Computed values

At the DFT (r2SCAN) level, melt-quenched amorphous (HfO2)0.81(MgO)0.19 (remark: a learned potential made the glass) shows a static dielectric constant ε_0 of 18.318.

At the r²SCAN+rVV10 level, melt-quenched amorphous Ge7Sb18Te75 (at.%) (remark: a learned potential made the glass) shows a ρ of 5.756 g/cc, an E-modulus of 19.926 GPa, a ⟨CN⟩ of 2.493, an average nearest-neighbor bond length of 2.830 Å and a formation energy per atom of 0.048 eV/atom.

According to r²SCAN+rVV10, amorphous Si64Sr36 oxide (remark: a learned potential made the glass) has a ρ of 3.297 g/cc, an E-modulus of 62.711 GPa, a cation coordination number (mean) of 5.089, an average nearest-neighbor bond length of 2.117 Å and a formation energy per atom of -3.135 eV/atom.

At the hybrid DFT (HSE06) level, Se_Ga in melt-quenched amorphous InGaZnO₄ (mean over sites) (remark: this method missed its lab check; a learned potential made the glass) shows an unrelaxed charge transition level from E_VBM, +2 → +1 in the +2 geometry of 2.10 eV, an energy separation from the vertical +2 → +1 level up to the conduction band edge of 0.63 eV, an unrelaxed charge transition level from E_VBM, 0 → +1 in the 0 geometry of 0.93 eV and an energy separation from the vertical 0 → +1 level up to the conduction band edge of 1.76 eV.

At the r²SCAN+rVV10 level, melt-quenched amorphous (Y2O3)0.372(ZrO2)0.423(Lu2O3)0.088(TiO2)0.117 (remark: a learned potential made the glass) shows a ρ of 5.69 g/cc.

At the r²SCAN with HSE06's shift level, melt-quenched amorphous (SiO2)0.742(P2O5)0.132(Al2O3)0.126 (remark: a learned potential made the glass) shows a theoretical optical band gap (Tauc) of 7.285 eV and a refractive index at a wavelength of 633 nm of 1.495.

At the a learned potential level, melt-quenched amorphous Si9As19Sb12Te18.6Se41.4 (at.%) shows a ρ of 4.514 g/cc, an atomic density of 30.961 atoms/nm³ and a ⟨r⟩ of 2.557.

According to DFT (r2SCAN), melt-quenched amorphous (SiO2)0.53(SrO)0.39(TiO2)0.08 (remark: a learned potential made the glass) has a theoretical band gap including tail states of 3.475 eV.

At the r²SCAN+rVV10 level, melt-quenched amorphous (SiO2)0.649(Al2O3)0.223(B2O3)0.128 (remark: a learned potential made the glass) shows a ρ of 2.401 g/cc, an E-modulus of 74.855 GPa, a cation coordination number (mean) of 3.895, an average nearest-neighbor bond length of 1.641 Å and a formation energy per atom of -2.930 eV/atom.

According to r²SCAN+rVV10, melt-quenched amorphous Sb16Te49S35 (at.%) (remark: a learned potential made the glass) has a ρ of 4.903 g/cc, an E-modulus of 19.824 GPa, a ⟨CN⟩ of 2.343, an average nearest-neighbor bond length of 2.624 Å and a formation energy per atom of 0.005 eV/atom.

At the r²SCAN with HSE06's shift level, melt-quenched amorphous (HfO2)0.788(Lu2O3)0.091(Al2O3)0.073(Ta2O5)0.048 (remark: a learned potential made the glass) shows a theoretical optical band gap (Tauc) of 5.242 eV and a refractive index at a wavelength of 633 nm of 2.059.

At the DFT (r2SCAN) level, melt-quenched amorphous (HfO2)0.5(SiO2)0.5 (remark: a learned potential made the glass) shows a static dielectric constant ε_0 of 9.628.